DFT results

According to PET-OMat-S+D3(BJ) (machine-learned potential), GaPS2Se2 (space group C2) has a bulk modulus B_0 of 32 GPa.